When near-interfacial B_i defect in an a-SiO₂/a-InGaZnO₄ stack (0.6 Å into the amorphous SiO2 from interface 2, bonded to 3 O at charge +3, bonded to 3 O at charge +1) is calculated with HISS (remark: one site in one model; shallow levels aren't counted; includes a wider rearrangement of the stack; the defect moves or rebonds away from this site), the stable charge across the gap of amorphous InGaZnO4 is 3 e.